a search for surface states (r²SCAN) run on Ca₃CdO₄ (Cmmm, orthorhombic) (remark: may differ on a face or cut of like energy) finished: calculated part of the gap that surface states fill = 0.63 eV, calculated reach of filled surface states into the gap = 0.26 eV, calculated reach of empty surface states into the gap = 0.37 eV